DFT results

clean W(110), Br atom (bonded to Hf, and to 2 W of the surface; one of 2 alike) of intact adsorbed HfBr4, coverage 0.88 per nm² by PBEsol ΔSCF on r2SCAN+rVV10 geometries (remark: its lab check passed, but had no case like this; at best metastable, as a reacted form is lower) => binding energy Eb of the bromine 3d5/2 level with respect to the Fermi energy after calibration to one experimental line 69.80 eV
gas-phase reaction NH2Br → NHBr + H by r2SCAN-D4//PBE0-D3(BJ) (remark: not checked against measurements) => BDE at 298 K 368.3 kJ mol⁻¹
a free-standing (110) film of 6 cation layers cut from tetragonal (P42/nmc) HfO2, indexed on a 3.6 × 3.6 × 5.2 Å cell, with 1 × (O added as a peroxide) on each face per 26 Å² cell by r2SCAN+rVV10 (remark: not checked against measurements; it may have no barrier to the lower form; only metastable) => magnitude of the lateral cation–anion polar displacement at the film's mid-thickness 0.047 Å, out-of-plane cation–anion polar displacement magnitude δ⊥ at the film center 0.000 Å
amorphous In-Ga-Zn oxide (In:Ga:Zn = 3:1:1), O atom (bonded to 3 In and 1 Zn; 3.06 Å from the defect) at interstitial H (charge -1; as H on metal; nearest metals In at 1.8 Å, Ga at 1.9 Å, In at 2.8 Å, In at 3.0 Å and In at 3.2 Å) by HSE06 on r2SCAN geometries (remark: such values missed their lab check; a learned potential made the glass; usually not the lowest form at this charge) => electric quadrupole coupling constant C_Q of the O-17 nucleus -2.31 MHz